First-principles data

AlCl3 adsorbed on Cu(100), with half a layer of Cl in fourfold hollows (c(2×2)), adsorbed without dissociation, 0.99/nm²
functional: r2SCAN+rVV10
shortest Al-Cl bond length between adsorbate and surface: 2.44 Å
largest change in d(Al–Cl) from the free to the adsorbed molecule: 0.031 Å

AlMe2Cl adsorbed on α-cristobalite SiO2(101) with 4.9 Cl per nm², adsorbed without dissociation, 0.61/nm²
functional: r2SCAN+rVV10
remark: at best metastable, as a reacted form is lower in r2SCAN+rVV10
shortest Al-Cl bond length between adsorbate and surface: 2.63 Å
largest change in d(Al–Cl) from the free to the adsorbed molecule: 0.028 Å

AlMe3 adsorbed on GaN(0001), with three Cl for every four top Ga atoms, coverage 0.95 per nm², intact
functional: r2SCAN+rVV10
remark: the slab has an unscreened polarization field; at best metastable, as a reacted form is lower in r2SCAN+rVV10; a bond of the surface opens
shortest Al-Cl bond length between adsorbate and surface: 2.34 Å
shortest C-Ga bond length between adsorbate and surface: 1.99 Å
largest change in d(Al–C) from the free to the adsorbed molecule: 0.300 Å
largest change in d(C–H) from the free to the adsorbed molecule: -0.010 Å

AlCl₃ on β-Si₃N₄(0001) (6.0 Cl/nm², 6.0 NH/nm²), adsorbed without dissociation, 0.67/nm²
functional: r2SCAN+rVV10
shortest Al-Cl bond length between adsorbate and surface: 2.54 Å
largest change in d(Al–Cl) from the free to the adsorbed molecule: 0.023 Å